Simulation summary

Task: estimate the r2SCAN result for Au2Cd3 (R-3m) (remark: doubtful).
Answer: lattice constant c 35.76 Å

Task: estimate the r2SCAN result for Pb7S2SeTe4 (R3m) (remark: doubtful).
Answer: lattice constant c 76.56 Å

Task: estimate the r2SCAN+rVV10 result for GeBi4Te7 (P-3m1) (-1.6% uniaxial strain along [11-20]).
Answer: lattice constant c 24.57 Å, mass density 7.492 g/cm^3, nearest-neighbor distance averaged over all atoms 3.048 Å, minimum distance from Te to its nearest neighbors 2.991 Å, first-shell Te bond distance (max.) 3.261 Å and mean strain normal to the load axis 0.514 %
When unstrained GeBi4Te7 (hexagonal, P-3m1) is measured, a = 4.352, c = 23.925 Å and the density is 7.61 g/cm³.

Q: What does r2SCAN+D3(BJ) give for TiNBr (R-3m) (-1% uniaxial strain along [11-20])?
A: The lattice constant c is 28.45 Å, the mass density is 4.908 g/cm^3, the nearest-neighbor distance averaged over all atoms is 2.249 Å, the minimum distance from Ti to its nearest neighbors is 2.004 Å, the first-shell Ti bond distance (max.) is 2.018 Å and the mean strain normal to the load axis is 0.298 %.

Q: What does r2SCAN give for AgAl3As2Te2 (P-4m2) (-0.8% biaxial strain in the (100) plane)?
A: The lattice constant c is 12.31 Å, the mass density is 4.684 g/cm^3, the nearest-neighbor distance averaged over all atoms is 2.545 Å, the minimum distance from Ag to its nearest neighbors is 2.756 Å, the first-shell Ag bond distance (max.) is 2.762 Å and the ε_zz (z normal to the (100) plane) is 0.559 %.

Q: What does r2SCAN give for SnPbTi2O6 (I4mm) (remark: doubtful: two programs disagree under PBEsol)?
A: The lattice constant c is 9.155 Å.

Q: What does r2SCAN give for TiSiC2 (P6_3mc) (-4.5% biaxial strain in the (10-10) plane)?
A: The lattice constant c is 9.900 Å, the mass density is 3.765 g/cm^3, the nearest-neighbor distance averaged over all atoms is 1.874 Å, the minimum distance from Si to its nearest neighbors is 1.835 Å, the first-shell Si bond distance (max.) is 1.958 Å and the ε_zz (z normal to the (10-10) plane) is 3.350 %.

Q: What does r2SCAN give for Li2AgAsS4 (I-42m) (+3% biaxial strain in the (100) plane)?
A: The lattice constant c is 10.74 Å, the mass density is 3.166 g/cm^3, the nearest-neighbor distance averaged over all atoms is 2.300 Å, the minimum distance from As to its nearest neighbors is 2.189 Å, the first-shell As bond distance (max.) is 2.189 Å and the ε_zz (z normal to the (100) plane) is -3.654 %.

Q: What does r2SCAN give for Pd6Ge2S (P-62m) (remark: doubtful)?
A: The lattice constant c is 3.292 Å.

Q: What does r2SCAN give for MgO (R3m) (remark: doubtful: two programs disagree under PBEsol)?
A: The lattice constant c is 31.18 Å.

Task: estimate the HSE06 result for WO3 (P-42_1m) (-2.25% biaxial strain in the (100) plane).
Answer: lattice constant c 3.811 Å, mass density 7.064 g/cm^3 and first-shell O bond distance (max.) 2.166 Å
In the lab, unstrained WO3 (P21/c) shows a density of 7.16 g/cm³.

Task: estimate the r2SCAN result for Ca3S2Se (P-3m1) (-2.4% biaxial strain in the (10-10) plane).
Answer: lattice constant c 9.782 Å, mass density 3.116 g/cm^3, nearest-neighbor distance averaged over all atoms 2.836 Å, minimum distance from Se to its nearest neighbors 2.896 Å, first-shell Se bond distance (max.) 2.926 Å and ε_zz (z normal to the (10-10) plane) 1.522 %